ordered ScZrSi1.5Ge0.5As2 [Fmm2] by r2SCAN (remark: doubtful: the cell and its end members may not have kept one structure) -> energy of mixing from ScZrGe2As2 and ScZrSi2As2 in the P4mm structure 2.967 meV/atom